Simulation summary

compound & symmetry & case & method & DOS within ~0.4 eV of E$_F$ [states/eV per atom] & spin polarization near the Fermi level [%] & total spin moment m$_s$ of the cell [μB] & maximum local spin moment [μB] \\
\hline
Mo3Al2C & P4132 & Cr substituting for Mo, 1 in 12 & rev-vdW-DF2 & 0.657 & 5.24 & 1.517 & 1.390 \\